First-principles data

## Cu9Sn2Sb (copper tin antimonide) (C2/m)
HSE06 hybrid DFT results
density of states within about 0.4 eV of the Fermi energy: 0.203 states/eV per atom

## intermetallic Ti3FePd12 (P-6m2), neutral missing titanium atom (site 1 of 2), 48-atom cell
DFT (PBEsol) results
density of states within about 0.4 eV of the Fermi energy: 0.764 states/eV per atom
DOS spin polarization near EF: -0.11 %
highest spin moment of any atom: 3.357 μ_B